Computed values

Compound; Space group; Theory; Remark; Computed bandgap [eV]
Ag1 Ba1 Pu1 Se3; Cmcm, no. 63; HSE; -; 1.5
KCaReH9; Pnma; HSE; -; 0.0
Fe1 Ga4 Mg1 O8; Cm, no. 8; HSE; -; 1.0
BaIn2Sb2; R-3m; HSE; -; 0.0
Ag1 Ca2 Pt3 Sn4; P4̄m2, no. 115; r²SCAN; -; 0.0
Ba2Mg6Ge3; P-62m; r²SCAN; -; 0.0
ordered LaTe₂Se₀.₅S₀.₅; Amm2, no. 38; HSE; -; 0.0
As2 Ce1 Y1; R3̄m, no. 166; r2SCAN+rVV10; -; 0.0
K5 Np3 O12; P6̄2m, no. 189; HSE; -; 0.0
As2 Mn1 Mo1; Pmn2₁, no. 31; HSE; -; 0.0
MgAl2B28; Cm; r²SCAN; -; 0.6
V3W2O12; Pbcn; HSE; -; 0.0
Ga1 O7 Pr2 Sb1; Imma, no. 74; HSE; 4f levels left out; 3.9
Am1 Ce5 N6; C2/m, no. 12; HSE; -; 0.0
Gd5 O12 Pd2; C2/m, no. 12; HSE; -; 0.0
F6 Li1 Rb1 Ru1; P312, no. 149; r²SCAN; -; 0.7